Computed values

With DFT (PBE), we obtain for Nb substituting for Hf in HfOs [R-3m] (under +2% of biaxial strain in the (111) plane, 1 in 16) a lattice constant a of 4.695 Å, a lattice constant c of 5.538 Å, a mean distance from the doped site to its 8 nearest neighbours of 2.809 Å and a change in volume per atom of -0.260 %.